crystal; symmetry; functional; computed smallest direct gap [eV]
KZn4PO3; P-6m2; PBE+D3(BJ); 0.491
KBiZr2O6; P4/mmm; DFT-LDA; 2.472